Computed values

compound & symmetry & method & volume [Å³/atom] \\
\hline
Ba$_{7}$Al$_{16}$SnO$_{32}$ & P3, no. 143 & r2SCAN0 & 14.7 \\